WC-type tantalum mononitride, O_i (q = 0) center, supercell of 36 atoms, under nitrogen-rich conditions | PBE | formation energy: 0.41 eV
(11-20) ordered ZnS0.5Se0.5 surface [No. 156], 3.9 Å thick layer | HSE06@PBE | calculated smallest direct gap: 4.018 eV
α-Sn [Fd-3m], (001) surface, 16.4 Å film, hydrogen-capped | PBEsol | IP: 4.56 eV
wurtzite GaN [P63mc], (10-10) surface, 8.3 Å film | MACE-MPA-0+D3(BJ) (machine-learned potential) | surface energy σ: 1.89 J/m^2
(100) Li1 Sb1 Sn1 surface [No. 36], 6.4 Å thick layer | PBEsol | average nearest-neighbor distance ⟨d_NN⟩: 2.855 Å | extent of the slab's atomic coordinates along the surface normal: 4.686 Å | minimum nearest-neighbour distance: 2.780 Å
(11-20) ordered Sn0.25Ge0.75 surface [No. 160], 8.4 Å thick hydrogen-passivated film | PBEsol | E_vac − E_CBM: 3.72 eV
(111) cubic magnesium silicide surface, 14.6 Å thick layer | PBE | E_vac − E_CBM: 2.52 eV
Al1 Ga2 In1 O6 [No. 146] | PBE | bulk modulus B: 185 GPa
Cu3 Nb1 S2 Se2 [No. 35], Va_Nb (q = 0) center, 32-atom supercell | PBEsol | mean radial displacement of the defect's first coordination shell (positive outward): -0.133 Å | max. displacement of host atoms: 0.214 Å
WMo2Ge4Si2 [C2/m], (001) surface, 18.7 Å film | PBEsol | surface energy σ: 1.67 J/m^2
Al2 B1 In1 P4 [No. 156] | HSE06 | calculated max. energy gap near E_F: 0.746 eV | calculated highest occupied to lowest unoccupied eigenvalue gap: 0.746 eV
(11-20) Br1 Hg2 P1 surface [No. 160], 4.3 Å thick layer | LDA | E_vac − E_CBM: 3.34 eV
TiZr2N3 [P-3m1], neutral Zr vacancy, 24-atom cell, from the pure elements | PBE | formation energy: 2.95 eV
(110) Ge1 Pd1 Pt1 Si1 surface [No. 26], 9.3 Å thick layer | PET-OMAD-S (machine-learned potential) | surface energy σ: 1.11 J/m^2
ferroelectric orthorhombic hafnia, Va_O (q = 0) center (4-fold site), supercell of 24 atoms, under oxygen-rich conditions | PBE (remark: doubtful) | formation energy: 6.16 eV
(0001) bismuth(III) oxide surface [No. 167], 6.9 Å thick layer | PBEsol | E_vac − E_CBM: 1.95 eV
(100) Al4 Ni3 Pt1 surface [No. 65], 8.7 Å thick layer | PBEsol | WF: 4.33 eV
cobalt iodide [No. 164], sheet, 4L | LDA | net spin moment: 0.34 Bohr magnetons per atom
ordered W0.5Mo0.5N [No. 44], N_i (q = 0) center, supercell size: 32 atoms, reference: pure elements | r2SCAN (remark: doubtful: it includes the strain energy of another functional's geometry) | formation energy: 3.21 eV
S1 Se1 Sn1 [No. 8], sheet, 2L | LDA (remark: doubtful) | E_vac − E_CBM: 5.50 eV
Co1 Fe2 Pd1 [No. 123] | EAM (force field) | Voigt–Reuss–Hill shear modulus: 38.36 GPa | Young's modulus E in the Hill approximation: 106.4 GPa | elastic constant C11: 223.8 GPa | elastic constant C12: 127.2 GPa | elastic constant C13: 158.8 GPa | elastic constant C33: 152.0 GPa
TiPtNiAl3 [Amm2], (010) surface, 7.8 Å film | r2SCAN | density of electronic states g(E) within roughly 0.2 eV on either side of the Fermi level: 0.562 states/eV per atom
Ga1 Mg6 Sb1 [No. 25], Bi_Sb center, 1 in every 4 substituted | r2SCAN | density of electronic states g(E) within roughly 0.4 eV on either side of the Fermi level: 0.405 states/eV per atom
scandium aluminate [No. 74] | r2SCAN | calculated electronic band gap: 4.00 eV